Calculated properties

F/Si(100) at a coverage of 13.5 atoms/nm² (starting from the clean p(2×2) buckled-dimer surface), one impact of a neutral 25 eV Kr atom, θ$_i$ = 0°, b = 0.72 Å from F at +1.0 Å and 1.81 Å from Si at −0.2 Å relative to the top, T$_{slab}$ = 0 K; r²SCAN molecular dynamics (remark: the total energy wasn't well conserved; one trajectory, not a mean); energy of the most energetic Si recoil in the target: 4.65 eV; energy of the most energetic F recoil in the target: 7.23 eV